Calculated properties

monoclinic SnGe (tin germanide) (space group C2/m, no. 12)
functional: GFN1-xTB (tight binding)
atomic volume: 19.8 Å^3/atom